First-principles data

LaNi2PN (Cmcm) by PBEsol+DMFT -> largest lasting moment of a d shell in the paramagnet 0.104 μB, largest instantaneous moment of a d shell 1.062 μB, mass enhancement of the quasiparticles 1.373
CrAu4 (C2/m), under biaxial strain of +4.5% in the (001) plane by PBEsol+DMFT -> largest lasting moment of a d shell in the paramagnet 4.402 μB, largest instantaneous moment of a d shell 4.476 μB